[PBE] hexagonal ordered CoPtSi0.5Ge0.5 (#187), at 4 GPa: V/N = 12.9 Å^3/atom